First-principles data

r2SCAN+D3(BJ) predicts that KLa2TaO6 (C2/m, monoclinic) has a calculated widest gap near the Fermi level of 4.283 eV and a calculated gap between filled and empty levels of 4.283 eV.
HISS+SOC gives BaMgS2(100) (Pnma, orthorhombic) (14.3 Å thin film) a calculated smallest direct gap of 2.350 eV.
r2SCAN+SOC gives HfZrCN (P3m1, trigonal) a density of states within about 0.4 eV of the Fermi level of 0.217 states/eV per atom.
TM predicts that CrRu2 (Pnma, orthorhombic) (remark: doubtful: it includes the strain energy of another functional's geometry) has a formation energy of 0.10 eV per atom.
SevenNet-l3i5 (machine-learned potential) gives V3Cr3W2 (C2) a bulk modulus of 239 GPa.
PBEsol gives the neutral Ge_P defect in AuGeP2 (I-42d, tetragonal) (32-atom supercell, referenced to the pure elements) a formation energy of 0.18 eV.
LDA gives CaPd2Sn(100) (Pna21, orthorhombic) (3.7 Å thin film) (remark: doubtful: it includes the strain energy of another functional's geometry) a surface energy of 1.28 J/m².
LDA gives the Si_Al defect (10-fold site) in ScV4Al8 (I4/mmm, tetragonal) (sublattice concentration 1/16) (remark: doubtful: it includes the strain energy of another functional's geometry) a substitution energy of -0.51 eV.
HSE06 gives a neutral Mn vacancy (site 3 of 4) in Nb3WMn8 (P3m1) (36-atom cell, from the pure elements) (remark: doubtful: it includes the strain energy of another functional's geometry) a formation energy of -0.07 eV.
WC gives the Sn_Ti defect in Rb2TiF5 (P4/mmm, tetragonal) (sublattice concentration 1/4) a substitution energy of 4.10 eV.
HSE06 predicts that a neutral Pt vacancy (site 2 of 2) in Ru5Pt3 (Cmm2) (32-atom cell) has a density of states within about 0.4 eV of the Fermi level of 0.866 states/eV per atom.
PBEsol predicts that the neutral Ga_In defect (next to 1 N) in In3Ga3N4As2 (Cm, monoclinic) (36-atom supercell, referenced to the pure elements) has a formation energy of -0.99 eV.
PBEsol predicts that YPd2ZnGa2(11-20) (P-3m1, trigonal) (8.5 Å thin film) has a surface energy of 1.40 J/m².
rMS-RPBEl gives the Li_Na defect in Fr2NaTlCl6 (Fm-3m, cubic) (sublattice concentration 1/4) a calculated widest gap near the Fermi level of 3.566 eV and a calculated gap between filled and empty levels of 2.152 eV.
PBEsol predicts that CdMg2S2Se (Cm, monoclinic) has an elastic Debye temperature of 251.8 K.
v2-sregTM predicts that Ag9Cu(101) (P4/m, tetragonal) (13.5 Å thin film) has a work function of 4.21 eV.
SG4 gives a (101) film of Nb2Co (≈10 Å thick, Co → Mn substitution at the outermost Co sites) a density of states within about 0.2 eV of the Fermi level of 1.284 states/eV per atom.
HSE06 gives the neutral v_Ni defect (next to 2 Co, 4 Ni and 6 Pt) in CoPt4Ni3 (C2/m, monoclinic) (24-atom supercell, referenced to the pure elements) (remark: doubtful: it includes the strain energy of another functional's geometry) a formation energy of 1.77 eV.
DSH gives the neutral v_Sn defect in Cd3Sn3WO12 (R3, rhombohedral) (38-atom simulation cell) (remark: doubtful) a calculated widest gap near the Fermi level of 3.046 eV.
PBEsol predicts that Cs2LiSb (Cmcm, orthorhombic) has a volume of 41.7 Å³ per atom.
HSE06+D3(BJ) gives In2SSeTe (Cm) (remark: doubtful: it includes the strain energy of another functional's geometry) a formation energy of -0.48 eV per atom.
HSEsol+SOC gives BiSO (I4/mmm, tetragonal) a calculated band gap of 0.83 eV.
r²SCAN gives Sb substituting for Te (site 2 of 5) in Hg7Se2Te5 (P1) (1 in 10) a lattice constant a of 4.525 Å, a lattice constant b of 7.901 Å, a lattice constant c of 13.80 Å, a mean distance from the doped site to its 4 nearest neighbours of 2.736 Å and a change in volume per atom of -0.457 %.
HISS+SOC predicts that a sheet of BaBi2O4 (C2/m, monoclinic) (2-layer) has a calculated band gap of 4.15 eV.